According to r²SCAN+rVV10, P4/mmm PdHg(110) on P-4m2 AlGaAs2(100) [zincblende (110)] has a shortest distance across of 2.44 Å and an interface dipole of -0.23 eV.